Computed values

With r2SCAN meta-GGA, we obtain for Y3Ni2Sn2 in Immm a Fermi-level density of states g(EF) in the presence of SOC of 0.46 per eV per atom.
Calculations on Ba2Ag4SnSb3 in P-4m2 with r²SCAN+rVV10 yield a ρλ along the worst axis of 78.7 ×10⁻¹⁶ Ω m².
With r2SCAN meta-GGA, we obtain for LaMgPt in Pnma a Re(ε) at 633 nm of -4.0 and an optical dielectric constant (imaginary part, 633 nm) of 16.
With r²SCAN+U, we obtain for Fe2TiO5 in C2/c a Fe-site Vzz of -1.78 ×10²¹ V/m², an asymmetry parameter η of the Fe EFG tensor of 0.30, a Ti-site Vzz of 2.72 ×10²¹ V/m², an asymmetry parameter η of the Ti EFG tensor of 0.49, an absolute value of the nuclear quadrupole coupling constant of titanium of 16.2 MHz and a highest pure quadrupole resonance frequency of titanium of 3.39 MHz.
Calculations on Na2UO4 in Cmmm with r²SCAN shifted to the HSE06 gap with spin–orbit coupling yield a refractive index na at 589 nm of 1.65, an index of refraction for b-polarized light (589 nm) of 1.84 and a nc(589 nm) of 1.93.
With r2SCAN meta-GGA, we obtain for Hf2PdZnGe2 in Pmc21 an average volume per atom of 16.7 Å3/atom.
Calculations on Hf2CuSi in P21/m with r2SCAN meta-GGA yield a hafnium 5d density of states at the Fermi energy per eV per hafnium atom of 1.09, a copper 3d density of states at the Fermi energy per eV per copper atom of 0.21 and a silicon 3p density of states at the Fermi energy per eV per silicon atom of 0.19.
Calculations on Fe2IrBr8 in Cm with r²SCAN+U+rVV10 yield an average volume per atom of 29.0 Å3/atom.
Calculations on LaLuNi2Si4 in Amm2 with r2SCAN meta-GGA yield a CIELAB lightness of 75, an a* (CIELAB colour) of 1, a b* of 2 and a C* (CIELAB color) of 2.
Calculations on Ca10Si6F in I-42m with r2SCAN meta-GGA yield an elastic tensor component C11 of 88.9 GPa, an elastic tensor component C12 of 18.7 GPa, an elastic tensor component C13 of 36.7 GPa, an elastic tensor component C33 of 58.4 GPa, an elastic tensor component C44 of 32.8 GPa and an elastic tensor component C66 of 37.7 GPa.
With r2SCAN meta-GGA, we obtain for Ba2Mg12Al7 in P-3 a barium 5d density of states at the Fermi energy per eV per barium atom of 0.57 and an aluminum 3p density of states at the Fermi energy per eV per aluminum atom of 0.92.
With r2SCAN meta-GGA, we obtain for K2MgCr2O8·2H2O in P-1 a shortest O–H bond length of 0.98 Å, a shortest Cr–O bond length of 1.60 Å, a shortest Mg–O bond length of 2.05 Å and a shortest K–O bond length of 2.72 Å.
Calculations on Ni2PdSb in Pmmn with r2SCAN meta-GGA yield an absorptive part of the interband relative permittivity at 0.5 eV of 39, an absorptive part of the interband relative permittivity at 0.75 eV of 24, an absorptive part of the interband relative permittivity at 1 eV of 20, an absorptive part of the interband relative permittivity at 1.25 eV of 17, an absorptive part of the interband relative permittivity at 1.5 eV of 15 and an absorptive part of the interband relative permittivity at 2 eV of 15.
Calculations on Ca3MgPd2 in Immm with r2SCAN meta-GGA (remark: metallic, and in good metals electrons carry most of the heat) yield a ratio of bulk modulus to shear modulus of 2.28, a speed of sound (longitudinal) of 4.18 km/s, a shear sound velocity of 2.20 km/s, an average sound speed v_avg of 2.46 km/s, a characteristic Debye temperature Θ of 250 K and a minimum lattice thermal conductivity of 0.56 W m-1 K-1.
With r2SCAN meta-GGA, we obtain for Ca2Pt4Ge3P in P-4m2 a calculated band gap including spin-orbit coupling of 0.00 eV.
With r2SCAN meta-GGA, we obtain for ZrPtPb in F-43m a formation energy relative to the convex hull of 0.0 meV/atom, a cohesive energy Ec of 5.61 eV atom⁻¹, a D_calc of 12.14 g cm⁻³ and a heat of formation with spin-orbit effects included of -0.871 eV atom⁻¹.